Computed values

Compound  Space group  Case  Method  Shortest Mo–As bond length, q = +1 [Å]  Mo dopant offset from the lattice site at q = +1 [Å]  Shortest Mo–As bond length, q = -1 [Å]  Mo dopant offset from the lattice site at q = -1 [Å]
luzonite Ga3AlAs4  P-43m  Mo on Al's site, an ordered alloy  r²SCAN  2.48  0.01  2.44  0.01